First-principles data

Q: What does r2SCAN-D4//ωB97X-D3(BJ) give for the gas-phase reaction e + AlH3(PH3) → PH3⁺ + AlH3 + 2e (remark: not checked against measurements)?
A: The thermodynamic energy threshold E_thr at 0 K is 10.33 eV.